Computed values

Within r2SCAN+U+rVV10, VOCl (space group Pmmn) (at 300 K) is found to have a frequency at 50% cumulative lattice thermal conductivity for 100 nm grains of 135 cm^-1 and a frequency at 90% cumulative lattice thermal conductivity for 100 nm grains of 402 cm^-1.

Within r2SCAN+U, cobalt titanate (space group R-3) (T/K = 600) is found to have a frequency at 50% cumulative lattice thermal conductivity for 100 nm grains of 99 cm^-1 and a frequency at 90% cumulative lattice thermal conductivity for 100 nm grains of 281 cm^-1.

Within r2SCAN+U, stibivanite (VSb2O5) (space group C2/c) (at 600 K) is found to have a frequency at 50% cumulative lattice thermal conductivity for 100 nm grains of 59 cm^-1 and a frequency at 90% cumulative lattice thermal conductivity for 100 nm grains of 451 cm^-1.

Cd2Mn3O8 (space group C2/m) (T/K = 300) was studied in r2SCAN+U, where its frequency at 50% cumulative lattice thermal conductivity for 100 nm grains equals 86 cm^-1 and its frequency at 90% cumulative lattice thermal conductivity for 100 nm grains equals 332 cm^-1.

Within r²SCAN, BaSr3O4 (space group Pm-3m) (T/K = 300) is found to have a frequency at 50% cumulative lattice thermal conductivity for 100 nm grains of 86 cm^-1 and a frequency at 90% cumulative lattice thermal conductivity for 100 nm grains of 300 cm^-1.

SrThP2S8 (space group P42/mbc) (at 300 K) was studied in r2SCAN+rVV10, where its frequency at 50% cumulative lattice thermal conductivity for 100 nm grains equals 34 cm^-1 and its frequency at 90% cumulative lattice thermal conductivity for 100 nm grains equals 89 cm^-1.

Within r²SCAN, Ba3MgRh2O9 (space group P63/mmc) (T/K = 600) is found to have a frequency at 50% cumulative lattice thermal conductivity for 100 nm grains of 61 cm^-1 and a frequency at 90% cumulative lattice thermal conductivity for 100 nm grains of 227 cm^-1.

Ga2P3O9F3 (space group P63/m) (T/K = 300) was studied in r²SCAN, where its frequency at 50% cumulative lattice thermal conductivity for 100 nm grains equals 51 cm^-1 and its frequency at 90% cumulative lattice thermal conductivity for 100 nm grains equals 256 cm^-1.

TiMnCoSi (space group F-43m) (T/K = 600) was studied in r²SCAN, where its frequency at 50% cumulative lattice thermal conductivity for 100 nm grains equals 206 cm^-1 and its frequency at 90% cumulative lattice thermal conductivity for 100 nm grains equals 310 cm^-1.

La2MgNiO6 (space group R-3) (T/K = 300) was studied in r2SCAN+U, where its frequency at 50% cumulative lattice thermal conductivity for 100 nm grains equals 105 cm^-1 and its frequency at 90% cumulative lattice thermal conductivity for 100 nm grains equals 398 cm^-1.

Within r²SCAN, Al2O3 (space group Pna21) (at 300 K) is found to have a frequency at 50% cumulative lattice thermal conductivity for 100 nm grains of 128 cm^-1 and a frequency at 90% cumulative lattice thermal conductivity for 100 nm grains of 361 cm^-1.

Within r²SCAN, Sr3VN3 (space group Cmcm) (T/K = 300) is found to have a frequency at 50% cumulative lattice thermal conductivity for 100 nm grains of 74 cm^-1 and a frequency at 90% cumulative lattice thermal conductivity for 100 nm grains of 260 cm^-1.